Simulation summary

With HSE06 on r²SCAN geometries, we obtain for an H atom (neighbours Zn at 1.66 Å (which has 4 O), Zn at 1.68 Å (4 O); nearest O at 2.49 and 2.65 Å) at interstitial H (charge -1; as H on metal; nearest metals Zn at 1.7 Å, Zn at 1.7 Å, Ga at 2.5 Å, Zn at 3.0 Å and Ga at 3.2 Å) in a-In–Ga–Zn–O with cation ratio In:Ga:Zn = 1:1:2 (remark: such values missed their lab check, which had only other elements; a learned potential made the glass; usually not the lowest form at this charge) a ²H quadrupole coupling constant C_Q of 0.066 MHz and an asymmetry parameter η of the electric field gradient tensor of 0.27.
Calculations on O_i in a-In-Ga-O (In:Ga = 2:1) (at a site where it rests at charge 0 as a peroxide ion, with O bonded to Ga at 1.98 Å, In at 2.30 Å, In at 2.32 Å, and O bonded to Ga at 2.13 Å, In at 2.13 Å) with DD-PBE0 (remark: a learned potential made the glass; not checked against measurements, and a related check on crystals missed; a single hole may be bound too weakly; one site in one model) yield an E_c − ε(−/0) of 0.74 eV, an E_c − ε(2−/−) of 1.72 eV, an ε(−/0) − E_v of 2.41 eV and an ε(2−/−) − E_v of 1.43 eV.